DFT results

* SnSrO3 [C2/m, #12]: SevenNet-l3i5+D3(BJ) (machine-learned potential) heat of formation -2.25 eV atom⁻¹